* WMo3Se4Te4, neutral tellurium-site vacancy (V_Te) (site 2 of 4) in a sheet, 72-atom simulation cell: r²SCAN (remark: doubtful) EA 4.6 eV
* Ca2Ta2O7 (C2/m), (110) surface, 16.3 Å film: GGA-PBEsol EA 2.6 eV
* K2CaBr4 (100) surface (C2/m, #12), thickness t = 12.2 Å: DFT-LDA EA 2.0 eV
* CdSnWO6 (100) surface (P42nm, #102), thickness t = 4.8 Å: GGA-PBEsol EA 4.7 eV
* KAuO2 (100) surface (Cmcm, #63), thickness t = 8.7 Å: GGA-PBEsol EA 2.7 eV
* Tl4InBr5 (110) surface (I4/m, #87), thickness t = 7.3 Å: HSE EA 2.4 eV
* RbBS2, (11-20) film, about 8 Å thick, with Cs for the outermost Rb: sX-LDA EA 1.2 eV
* LiCaGaF6 (11-20) surface (P312, #149), thickness t = 7.6 Å: PBEsol+D3(BJ) EA 3.1 eV
* Li2O (311) surface (Fm-3m, #225), thickness t = 18.0 Å: r2SCAN+D3(BJ)-ATM EA 1.2 eV
* In4GaP4Sb (100) surface (Imm2, #44), thickness t = 4.2 Å: GGA-PBEsol EA 4.1 eV
* ZrTiTe3 (010) surface (P21/m, #11), thickness t = 7.6 Å: r2SCAN+D3(BJ)-ATM EA 4.6 eV
* KInSbH (11-20) surface (R3m, #160), thickness t = 9.1 Å: HSE EA 2.6 eV
* InAlSbAs (11-20) surface (P3m1, #156), thickness t = 4.3 Å: HSE EA 3.4 eV
* KIrF6 (11-20) surface (R-3m, #166), thickness t = 15.2 Å: HISS EA 7.0 eV
* La2LuScO6 (P3m1), (11-20) surface, 7.4 Å film: r²SCAN EA 0.9 eV
* BiSb2GaTe6 (P1, #1), nanosheet, number of layers: 1: rVV10 EA 4.7 eV